tetragonal yttrium oxybromide [I4/mmm, #139]
functional: r²SCAN+D4
magnetic moment: 0.00 μ_B/atom

rhombohedral promethium sesquioxide [R-3c, #167]
functional: HSE06
remark: 4f levels left out
calculated E_gap: 5.39 eV